Computed values

## Si(001)-(2×1), bare except at the reaction site, reaction SiH2* → SiH* + H* (decomposition of an adsorbed fragment; the group's H moves to a surface Si atom that is two bonds from its site) bridging the two atoms of one dimer (Si and Si), in-plane supercell area 2.36 nm²
transition-state theory on r2SCAN+rVV10 results
remark: this method missed its lab check on barriers; the path was followed in a higher electronic state
base-10 logarithm of the barrier-crossing rate constant in s⁻¹ at 400 °C: 5.3
base-10 logarithm of the barrier-crossing rate constant in s⁻¹ at 600 °C: 7.0
base-10 logarithm of the barrier-crossing rate constant in s⁻¹ at 800 °C: 8.2
base-10 logarithm of the barrier-crossing rate constant in s⁻¹ at 1000 °C: 8.9

## amorphous SiO$_{2}$ with 4.1 OH groups per square nanometer, reaction O-SiH2(NEt2)* → O-SiH3* + EtN=CHMe (β-hydride elimination; following O-H* + SiH2(NEt2)2 → O-SiH2(NEt2)* + HNEt2; the grafted Si is bonded to one O of the surface), in-plane supercell area 1.45 nm²
transition-state theory on ωB97M-V//r2SCAN+rVV10 with a CCSD(T) cluster correction results
remark: not checked against measurements; one patch of a glass that a learned potential made
base-10 logarithm of the barrier-crossing rate constant in s⁻¹ at 100 °C: -26.0
base-10 logarithm of the barrier-crossing rate constant in s⁻¹ at 200 °C: -17.8
base-10 logarithm of the barrier-crossing rate constant in s⁻¹ at 300 °C: -12.4
base-10 logarithm of the barrier-crossing rate constant in s⁻¹ at 400 °C: -8.7

## hydrogen-passivated (2×1) reconstruction of the silicon (001) surface, outside the reaction site, reaction SiH2Cl2(g) → SiH2Cl* + Cl* (dissociative adsorption; SiH2Cl goes to the Ge atom and Cl to the Si atom) at the two atoms of one dimer (bare Si and bare Ge), in-plane supercell area 2.36 nm²
transition-state theory on rev-vdW-DF2//r2SCAN+rVV10 results
remark: r2SCAN+rVV10 missed its lab check on barriers
log10 of the rate constant in s⁻¹ from the adsorbed state at 800 °C: 10.9
log10 of the rate constant in s⁻¹ from the adsorbed state at 1000 °C: 11.1